| crystal | space group | case | theory | remark | result |
|---|---|---|---|---|---|
| Ti₂Pd₃In | P-3m1, #164 | - | r²SCAN+SOC | - | N(E) within ~0.4 eV of EF 0.854 states/eV per atom |
| CoTeI | - | neutral Te-on-I antisite defect (Te_I) in a sheet, 36-atom cell | r²SCAN | doubtful: the moment doesn't fit the electron count, so bands are partly filled on this k-mesh | total magnetization of the cell 2.445 μ_B; largest local magnetic moment (spin contribution) 0.507 μ_B |
| TiCuAl₂ | P1, #1 | neutral Al vacancy (V_Al) (next to 9 Al and 3 Cu), 36-atom cell, from the pure elements | rev-vdW-DF2 | doubtful: it includes the strain energy of another functional's geometry | formation energy E_f 1.17 eV |
| Hf2Cr3Si | P63/mmc | - | HSE12s | - | N(E) within ~0.4 eV of EF 0.654 states/eV per atom |
| (010) La₃PSe₂ surface | C2/m, #12 | 19.1 Å film | HSE | - | N(E) within ~0.2 eV of EF 0.396 states/eV per atom |
| KLiNb2O6 | R3 | - | GGA-PBEsol | doubtful: the cell and its end members may not have kept one structure | mixing energy relative to LiNbO₃ and KNbO₃ in the R-3 structure 17.16 meV per atom |
| Hf₅ZrC₂N₄ | P-3m1, #164 | neutral Hf vacancy (V_Hf) (site 2 of 3), 36-atom cell | r²SCAN | - | average nearest-neighbor outward relaxation at the defect site 0.079 Å; maximum displacement of a host atom from its unrelaxed position 0.080 Å |
| KMoPO₅Cl | P4/nmm, #129 | substitutional Si on the P site (Si_P), 1 in 4 | GGA-PBEsol | doubtful: the result may have an error that comes from the set-up or the analysis | largest local magnetic moment (spin contribution) 0.354 μ_B |
| CrAsSe | P213 | (001) surface, 12.1 Å film | HSE | - | calculated bandgap 0.91 eV |
| (11-20) Cr₂Mn surface | P-3m1, #164 | 9.8 Å film | HSE | - | N(E) within ~0.2 eV of EF 0.778 states/eV per atom |
| (010) Sr₃Cd₂P₄ surface | C2/m, #12 | 4.3 Å film | GGA-PBEsol | - | γ_surf 0.81 J/m2 |
| HfSn2GeO8 | Cmmm | (010) surface, 10.0 Å film | MACE-MPA-0 (machine-learned potential) | - | γ_surf 1.01 J/m2 |
| HfTiSe₄ | Imma, #74 | neutral F interstitial (Fᵢ), 24-atom cell, from the pure elements | GGA-PBEsol | - | formation energy E_f -0.32 eV |
| (11-20) Ta₂WMoP₄ surface | P-6m2, #187 | 6.5 Å film | HSE | - | calculated bandgap 0.00 eV |
| NbWS₃Te | Pm, #6 | neutral W vacancy (V_W), 36-atom cell | HSE06+D3(BJ) | - | N(E) within ~0.4 eV of EF 0.319 states/eV per atom |
| MgAg2Cu | Fm-3m | (110) surface, 11.1 Å film | DFT-LDA | - | N(E) within ~0.2 eV of EF 0.329 states/eV per atom |
| ZnPS₃ | - | nanosheet | r²SCAN | - | ionisation energy 6.72 eV |
| (001) RuRh₂ surface | I4/mmm, #139 | 17.0 Å film | MS-PBEl | - | N(E) within ~0.2 eV of EF 1.062 states/eV per atom |
| Pd₅S₂ | P-1, #2 | substitutional Mn on the Pd site (Mn_Pd) (10-fold site), 1 in 20 | r²SCAN | - | spin polarization P close to the Fermi level 1.65 %; total magnetization of the cell 4.39 μ_B; largest local magnetic moment (spin contribution) 4.100 μ_B |
| Ta₃NbAs₂P₂ | Cm, #8 | - | PET-MAD-S 1.6 (machine-learned potential) | - | enthalpy of formation -0.85 eV per atom |
| Ti₆CuAlGa | P-6, #174 | - | DFT-LDA | doubtful: it includes the strain energy of another functional's geometry | mixing energy relative to Ti₆CuGa₂ and Ti₆CuAl₂ in the P-62m structure -0.139 meV per atom |
| Rb₂LiVCl₆ | R-3m, #166 | - | r²SCAN | - | lattice parameter along the a axis 7.041 Å; c lattice constant 34.95 Å |
| HfCo₂Al₅ | I4/mmm, #139 | - | HSE | doubtful: it includes the strain energy of another functional's geometry | enthalpy of formation -0.44 eV per atom |
| TaCoNiSi₃ | R3m, #160 | substitutional In on the Si site (In_Si) (next to 3 Co and 1 Ni), 1 in 12 | optPBE-vdW | doubtful: it includes the strain energy of another functional's geometry | ΔE_sub 2.00 eV |
| PtPd₃Te₈ | C2/m, #12 | neutral Pd interstitial (Pdᵢ), 36-atom cell | r²SCAN | - | N(E) within ~0.4 eV of EF 0.446 states/eV per atom |
| (110) Fr₂Ni₃Te₄ surface | Fmmm, #69 | 8.6 Å film | HISS | doubtful: it includes the strain energy of another functional's geometry | γ_surf 0.63 J/m2 |
| HfSn₃S₅Se₃ | Pm, #6 | nanosheet, 1 layer | HSE06+D3 | - | ionisation energy 6.61 eV |
| (110) PdAuIn₂ surface | P4/mmm, #123 | 7.0 Å film | GGA-PBEsol | doubtful: the k-mesh, or the interpolation on it, may be too coarse | N(E) within ~0.2 eV of EF 0.378 states/eV per atom |
| BeZn2Te3 | Imm2 | (100) surface, 4.2 Å film | GGA-PBEsol | - | ionisation energy 5.44 eV |
| Ti₂CoIr₃ | R-3m, #166 | - | r²SCAN-L | doubtful: it includes the strain energy of another functional's geometry | enthalpy of formation -0.42 eV per atom |
| (100) NbMo surface | P4/nmm, #129 | 6.8 Å film | WC | doubtful: it includes the strain energy of another functional's geometry | γ_surf 2.86 J/m2 |
| tetragonal Pt₃Al | P4/mbm, #127 | - | vdW-DF-C09 | - | N(E) within ~0.4 eV of EF 0.549 states/eV per atom |